Calculated properties

1. Na-In codoped zincblende ZnO with 25% and 25% of the cations replaced, respectively, fully relaxed Zn24Na12In12O48 supercell, one special quasi-random structure: DFT (LDA) (remark: not checked against measurements; a structure has almost no gap, so the k-mesh may be too coarse) energy relative to the wurtzite phase 47.4 meV per formula unit
2. fluorinated α-phase Al2O3(0001), 5.1 terminal and 5.1 bridging fluorine atoms per square nanometre, recoil ejection of F from the surface, F atom 2.33 Å below the topmost atom, with 3 F-Al bonds to the surface, recoil along the outward surface normal, 1.37 nm² cell, 0 K: RPBE on r²SCAN geometries (remark: not checked against measurements) unrelaxed binding energy of F (cost of removal as a neutral atom, all atoms fixed) 7.12 eV
3. sublimation 1/2 In2(dmae)2(Me)4(s) → InC6H16NO(g), molecular crystal, space group Pna21: rev-vdW-DF2 (remark: this method missed its lab check on differences between like compounds; probably too high, as the crystal has no thermal expansion or disorder) entropy change on sublimation at 298 K and 1 bar 214 J/(mol K)
4. CH3CHOH* on Rh(111) at an acac precoverage of 1.9 nm⁻², 1.57 nm² cell, acac: acetylacetonate: optB88-vdW//rev-vdW-DF2 (remark: the same calculation in rev-vdW-DF2 missed its lab check on clean surfaces) formation energy w.r.t. CH4(g) + H2O(g) + H2(g) 1.32 eV
5. beta-gallium oxide, C-Ti pair (C_O–Ti_Ga), charge 0, spin 1/2, on the Ga site with 6 O at a mean 2.00 Å and the O site with 3 Ga at a mean 1.87 Å, about Cs symmetry, nucleus: O with 3 Ga at 1.84 to 1.96 Å, 3.02 Å from the atom with the most spin: PBEsol on HSE06 geometries (remark: this charge is never the stable one) isotropic hyperfine parameter a for ¹⁷O -6.52 MHz, anisotropic part b of the ¹⁷O hyperfine interaction (A∥ = a_iso + 2b) -4.59 MHz, electric quadrupole interaction constant eQV_zz/h of O-17 6.32 MHz, net unpaired spin inside the atomic Voronoi polyhedron 0.032 electrons
6. Mo(CO)6* → Mo(CO)5* + CO* step on Si-terminated tetragonal-phase MoSi2(112) at an Cl pre-coverage of 6.1 nm⁻², slab cell with a surface area of 1.65 nm²: optB88-vdW//rev-vdW-DF2 (remark: the same calculation in rev-vdW-DF2 missed its lab check on clean surfaces' barriers; the surface itself rearranges; the search may have missed a lower arrangement of the layer; may include a further rebuilding of the surface) activation energy from the adsorbed reactant 1.55 eV, E_TS relative to the gas-phase reactant 0.84 eV
7. acid dissociation [TeO(C2H3O2)(OH)4]⁻ ⇌ [TeO2(C2H3O2)(OH)3]²⁻ + H⁺ in aqueous solution, ligand, in any protonation state: acetate: r²SCAN-D4/SMD//B3LYP-D4 with 12 explicit outer waters (remark: the same calculation in ωB97M-V/SMD missed its lab check; the method's mean absolute error on like measurements is 2.6 log units) pKa (25 °C) 7.0
8. gas-phase reaction Hf(CH3O)3Cp + cyclo[OSiH2OSiH2OSiH2] → Hf(OSiH2OSiH2OSiH2OCH3)(CH3O)2Cp, second reactant: a molecular model of a siloxane ring of three Si; surface modeled: silica: ωB97M-V//ωB97X-D3(BJ) (remark: not checked against measurements; the new group bends back onto the metal, which a surface may not allow; a species has a lower, rearranged form; the bond is only partly broken in the product) Gibbs free energy of the products relative to the reactants at 100 °C and 1 bar 8.9 kJ mol⁻¹
9. interstitial-type H defect near the boundary of non-crystalline HfO2 on non-crystalline Al2O3, d = 1.0 Å from interface 1 into a-Al2O3, bonding: 1 O (q = +1), 1 Al + 1 Hf (q = -1): DFT (r2SCAN) (remark: one site in one model; a metastable level in HSE06; the H stays a proton, with its electrons on the stack's own atoms; the same calculation in HSE06 missed its lab check) (+1/0) charge transition level above the a-HfO2 VBM 4.19 eV, (0/-1) charge transition level above the a-HfO2 VBM 1.58 eV
10. amorphous InGaZnO4, metal with a share of the trapped electrons at an O vacancy holding one H (charge -1; with two electrons trapped on metals): r²SCAN ΔSCF (remark: not checked against measurements; a learned potential made the glass; without the cell's charged background, about 0.2 eV higher per unit of positive charge; most sites may ionize in a larger cell; some sites aren't minima in HSE06; some sites include a lasting rearrangement of the glass; most sites are probably less stable than at charge +1) average In 3d chemical shift for indium bonded to 5 O (8 sites, relative to the mean indium binding energy in the defect-free film) -0.43 eV
11. amorphous HfF4 model, ligand transfer F* + Ga(CH3)3 → CH3* + GaF(CH3)2, which hands CH3 to a top Hf atom (originally bonded to 6 F), 1.39 nm² slab cell: RPBE//r²SCAN+rVV10 (remark: r2SCAN+rVV10 missed its lab check on barriers; a higher saddle may lie on the way; one site of one small amorphous model) forward activation barrier starting from the adsorbed reactant 0.03 eV, relative energy of the transition state, with the separated reactants as zero 0.24 eV, reverse activation barrier relative to the adsorbed products 0.07 eV
12. interstitial Ga near the interface of amorphous SiO2 on amorphous InGaZnO4 (model 2), 2.3 Å into the amorphous SiO2 from interface 2, bonded to 4 O at charge +3, bonded to 1 O at charge +1, Fermi level at the VBM of amorphous InGaZnO4, against α-Ga: hybrid DFT (HSE06) (remark: one site in one model; a hybrid's energy for a metal is a doubtful reference; not checked against measurements) formation energy of the +1 charge state -2.18 eV